First-principles data

Crystal & Space group & System & Functional & Remark & CBM effective mass [mₑ] \\
\hline
Zr2Hf3S9Se & Cm & - & r2SCAN+D3(BJ) & doubtful & 0.68 \\
AlGa3In2As3P3 & Cm & - & GGA-PBEsol & - & 0.07 \\
SnGeBi4Te8 & C2/m & freestanding sheet, 1 layer & DFT-LDA & - & 0.10 \\
SnSi2S6 & C2 & - & PBE+D3 & - & 0.49 \\
MgLiNaC2O6 & R3 & - & GGA-PBE & - & 1.31 \\
MgZn3O4 & Amm2 & - & GGA-PBEsol & - & 0.22 \\
SnCsI2Cl & P4/mmm & - & optB88-vdW & - & 0.12 \\
Al2Ga3BAsSb5 & Cm & - & RPBE & doubtful: the gap is so narrow that the bands may be inverted & 0.09 \\
AlScYN3 & Pmmm & - & GGA-PBE & doubtful & 0.31 \\
6R-PbI2 & R-3m & sheet, 1 layer & revPBE+D3(BJ) & - & 0.28 \\
Cd2HfSnO6 & R3 & - & AM05 & - & 0.27 \\
Zn3CdO4 & Amm2 & - & GGA-PBEsol & doubtful: the gap is so narrow that the bands may be inverted & 0.09 \\
Ta2InLuO8 & P2 & - & r²SCAN & - & 1.90 \\
HfSi2GeO8 & P-1 & - & GGA-PBEsol & - & 0.47 \\
Ba6N2AsP & Fm-3m & - & mBJ & - & 0.36 \\
ZrHfS2Se2 & C2 & - & GGA-PBEsol & - & 1.05 \\
In2SiGeO7 & Cm & - & GGA-PBE & - & 0.28 \\
Sb2SeTe2 & R3m & freestanding sheet, 1 layer & rev-vdW-DF2 & - & 0.10 \\
As2S3 & P-1 & - & PBE+D3(BJ) & - & 0.62 \\
SnZrSi2O8 & P1 & - & GGA-PBEsol & - & 1.42 \\
Ga4In2P3As3 & Cm & - & revPBE & - & 0.07 \\
SnZn2Cd2GeO8 & Pmm2 & - & PW91 & - & 0.17 \\
Al8PAs7 & Cm & - & GGA-PBE & doubtful & 0.33 \\
Al4In3YO12 & R3 & - & GGA-PBEsol & - & 0.31 \\